zinc-blende GaAs [F-43m], (110) surface, 16.3 Å film by LDA -> CBM depth below vacuum 4.5 eV; vs lab value: electron affinity = 4.07 eV (single crystal, (110) face, photoelectric threshold minus gap)